DFT results

Formula	System	Functional	Remark	Initial-state In 1s binding-energy shift (relative to its element's mean in the defect-free film) [eV]	Initial-state In 1s binding-energy shift (relative to the same atom without the defect) [eV]
amorphous InGaZnO4 of low density (4.75 g/cm³)	In atom (bonded to 5 O; 3.34 Å from the defect) at an O vacancy holding two H (charge 0; as two H on metals; the missing O was bonded to 2 In and 1 Ga; nearest metals Ga at 1.9 Å, In at 2.3 Å, In at 2.3 Å, In at 3.5 Å and Zn at 4.0 Å)	r²SCAN	not checked against measurements; a learned potential made the glass; with the core hole its sign may differ	0.24	0.21
amorphous In-Ga-Zn oxide (In:Ga:Zn = 3:1:1)	In atom (bonded to 6 O; 3.70 Å from the defect) at an O vacancy (charge +2; the missing O was bonded to 2 In, 1 Ga and 1 Zn; nearest metals Zn at 2.1 Å, In at 2.5 Å, In at 2.5 Å, Ga at 2.7 Å and In at 3.5 Å)	r²SCAN	not checked against measurements; a learned potential made the glass; includes a lasting rearrangement of the glass; without the cell's charged background, about 0.2 eV higher per unit of positive charge; with the core hole its sign may differ	-0.16	-0.08